Calculated properties

When Cd3In [Pm-3m] is calculated with RPBE (remark: not checked against measurements; the lattice has imaginary phonons at 295 K in one or more functionals), the specific Sharvin conductance, (001) plane is 0.786 ×10¹⁵ S/m², the specific Sharvin conductance, (110) plane is 0.782 ×10¹⁵ S/m², the specific Sharvin conductance, (111) plane is 0.781 ×10¹⁵ S/m² and the direction-averaged specific Sharvin conductance is 0.782 ×10¹⁵ S/m².
We ran r²SCAN on SrPd5 [P6/mmm] (remark: not checked against measurements) and found that its specific Sharvin conductance, (0001) plane is 0.835 ×10¹⁵ S/m², its specific Sharvin conductance, (10-10) plane is 0.579 ×10¹⁵ S/m², its specific Sharvin conductance, (11-20) plane is 0.590 ×10¹⁵ S/m², its specific Sharvin conductance, (10-11) plane is 0.807 ×10¹⁵ S/m² and its direction-averaged specific Sharvin conductance is 0.727 ×10¹⁵ S/m².
When NiP2Ta [Pnma] (geometry optimized at the r²SCAN level, axis convention b < a < c) is calculated with HSE, the specific Sharvin conductance, (001) plane is 0.238 ×10¹⁵ S/m², the specific Sharvin conductance, (100) plane is 0.326 ×10¹⁵ S/m², the specific Sharvin conductance, (010) plane is 0.296 ×10¹⁵ S/m², the specific Sharvin conductance, (110) plane is 0.309 ×10¹⁵ S/m², the specific Sharvin conductance, (101) plane is 0.321 ×10¹⁵ S/m² and the specific Sharvin conductance, (011) plane is 0.295 ×10¹⁵ S/m².
We ran r²SCAN + SOC on AlGeY [Cmcm] (crystal structure from r2SCAN, cell edges a, c, b in order of increasing length) and found that its specific Sharvin conductance, (111) plane is 0.398 ×10¹⁵ S/m².
When Al2BaSi2 [Cmcm] (crystal structure from r2SCAN, cell edges a, c, b in order of increasing length) is calculated with LAK, the specific Sharvin conductance, (111) plane is 0.121 ×10¹⁵ S/m².
When B2 LuZn [Pm-3m] (r2SCAN structure) is calculated with r²SCAN + SOC, the specific Sharvin conductance, (001) plane is 0.608 ×10¹⁵ S/m², the specific Sharvin conductance, (110) plane is 0.684 ×10¹⁵ S/m² and the specific Sharvin conductance, (111) plane is 0.695 ×10¹⁵ S/m².
When BLiPt3 [P-62m] (DFT-r2SCAN optimised crystal structure) is calculated with r²SCAN + SOC, the specific Sharvin conductance, (0001) plane is 0.885 ×10¹⁵ S/m², the specific Sharvin conductance, (10-10) plane is 0.313 ×10¹⁵ S/m², the specific Sharvin conductance, (11-20) plane is 0.304 ×10¹⁵ S/m² and the specific Sharvin conductance, (10-11) plane is 0.837 ×10¹⁵ S/m².
When NiTaTe2 [Pmna] (structure relaxed with r2SCAN, axes chosen so that a > b > c) is calculated with r²SCAN (remark: without dispersion, so weakly bound layers or chains may lie too far apart), the specific Sharvin conductance, (111) plane is 0.235 ×10¹⁵ S/m².